First-principles data

Compound  Symmetry  Case  Theory  Remark  Result
wurtzite gallium mononitride  P6_3mc  nearest-neighbor Cd_Ga–In_Ga pair, charge +1, spin 1, about C1 symmetry, nucleus: Ga with 4 N at 1.93 to 1.94 Å, 3.89 Å from the atom with the most spin  hybrid DFT (HSE06)  the sign means little, as η is near 1  e²qQ/h for ⁶⁹Ga 7.30 MHz; quadrupole asymmetry parameter 0.92
monoclinic gallium sesquioxide  -  nearest-neighbor Ca_Ga–Vac_O pair, charge +3, spin 1, on the Ga site with 4 O at a mean 1.84 Å and the O site with 3 Ga at a mean 1.91 Å, about C1 symmetry, nucleus: Ga with 4 O at 1.82 to 1.86 Å, 3.38 Å from the atom with the most spin  r²SCAN on HSE06 geometries  the sign means little, as η is near 1  e²qQ/h for ⁶⁹Ga 17.2 MHz